Crystal  Symmetry  Case  Functional  Remark  Result
amorphous Ga2O3  -  O atom (bonded to 3 Ga at 1.92 to 1.94 Å), defect-free, quenched sample 1  r2SCAN  such values missed their lab check; a learned potential made the glass  nuclear quadrupole coupling constant C_Q of ¹⁷O 5.86 MHz; electric-field-gradient (EFG) asymmetry η 0.30
amorphous InGaZnO4 with a surface OH density of 6.9 nm⁻²  -  C atom (in C11H24N3Zr; bonded to 3 H and N; one of 6 alike) of reacted ZrCp(NMe2)3 (turned into C11H24N3Zr (with H from the slab, on Ga and O)), coverage 0.86 per nm²  PBEsol ΔSCF on r²SCAN+rVV10 geometries  its lab check passed, but had no case like this; one small patch, and a learned potential made the glass; the surface is metastable, as it has a lower form; other products may be lower  C 1s binding energy (referenced to the vacuum level of the adsorbate-free surface, calibrated to one measured line) 291.03 eV
the gas-phase dissociative ionization e⁻ + Pt(CO)2(CNMe) → Pt(CO)(CNMe) + CO⁺ + 2 e⁻  -  CNMe: methyl isocyanide  r²SCAN-D4//ωB97X-D3(BJ)  not checked against measurements  reaction threshold energy from thermochemistry at 0 K 14.95 eV
CHCHC on Mo(110)  -  -  RPBE//rev-vdW-DF2  the same calculation in rev-vdW-DF2 missed its lab check  formation energy ΔE_f with respect to gaseous CH4 and H2 3.20 eV
silicon (100)-(2×1) with a single chlorine on each dimer atom  -  etch step (*Si)GeCl3 → *SiCl + GeCl2(g) (GeCl2 leaving; once the site has reacted with 2 Cl2; Ge in place of the reacting Si atom), 1.18 nm² cell  HSE06-D3(BJ)//r²SCAN+rVV10  not checked against measurements; includes the strain of a crowded layer  energy of reaction to the adsorbed products, desorption energy not included -0.73 eV
gaseous GeHBr2  -  name: dibromogermyl radical  ωB97M-V without VV10//ωB97X-D3(BJ)  not checked against measurements  orientationally averaged static electronic polarizability 11.7 Å3
Ge (germanium)  Fd-3m  under a constant hydrostatic tension of 2 GPa, in shear on (111) along [11-2], other stresses relaxed, stress and strain counted from the hydrostatic state  r2SCAN  -  Ge–Ge distance for the most elongated Ge–Ge neighbor pair under 0% shear strain 2.485 angstrom; Ge–Ge distance for the most elongated Ge–Ge neighbor pair under 1.4% shear strain 2.489 angstrom; Ge–Ge distance for the most elongated Ge–Ge neighbor pair under 3.5% shear strain 2.496 angstrom; Ge–Ge distance for the most elongated Ge–Ge neighbor pair under 7% shear strain 2.507 angstrom; Ge–Ge distance for the most elongated Ge–Ge neighbor pair under 10.5% shear strain 2.517 angstrom; Ge–Ge distance for the most elongated Ge–Ge neighbor pair under 14% shear strain 2.526 angstrom
ZrCuSn  Pnma  r2SCAN structure, axes b < a < c  HSE06  -  ρλ along the a axis at constant λ 15.0 ×10⁻¹⁶ Ω m²; ρ₀λ product along b (constant mean free path approximation) 28.4 ×10⁻¹⁶ Ω m²; product of bulk resistivity and electron mean free path for current along c, with constant mean free path 30.4 ×10⁻¹⁶ Ω m²; resistivity-mean free path product ρλ in the constant-λ approximation (from the orientationally averaged conductivity) 22.3 ×10⁻¹⁶ Ω m²
InP (indium(III) phosphide)  F-43m  beryllium on the indium sublattice at the In-core 30° Shockley partial dislocation, Burgers vector 1/6⟨112⟩, line along ⟨110⟩, glide plane (111), core structure: glide set, with its core atoms paired along the line, one defect per 16.7 Å of line  HSE06 on r²SCAN geometries  not checked against measurements  equilibrium charge state q at the dislocation core for E_F = E_VBM + 65% of E_g 1 e; stable q (bulk site, E_F 65% of the way from VBM to CBM) -1 e
H_i in the interfacial region of Si2N2O on Si(001)  -  4.3 Å into the amorphous Si2N2O from interface 2, bonded to 1 N at charge +1, bonded to 2 Si at charge -1  HSE06  one site in one model  spin-only total magnetic moment of the supercell, charge state +1 0.00 Bohr magnetons; minimum bond length at the H atom (H–N bond), charge state +1 1.029 angstrom; IAO charge of the H atom, charge state +1 0.32 e
Cl-covered Pt(111) at a coverage of 11.2 Cl atoms/nm², starting from the clean surface  -  0.80 nm² cell  r²SCAN+rVV10  a rebuilt layer, which a real surface needn't reach; r2SCAN+rVV10's magnetism here may be an artefact; this method missed its lab check on level shifts  φ 7.15 eV; Φ(modified) − Φ(unmodified) 1.36 eV
m-HfO2 (-111) slab in vacuum (P21/c, 5 cation layers)  -  with 2 H2O taken up on each face per 44 Å² cell  r²SCAN+rVV10  not checked against measurements  average bond length d_avg of surface O coordinated to 3 metal atoms 2.12 angstrom; mean Bader charge q_B of μ_3-O at the surface -1.32 e; average bond length d_avg of surface O coordinated to 4 metal atoms 2.17 angstrom; mean Bader charge q_B of μ_4-O at the surface -1.35 e; ⟨M–OH⟩ bond length for surface OH on 1 metal center 2.08 angstrom; average net charge from Bader analysis of surface OH coordinated to 1 metal center -0.69 e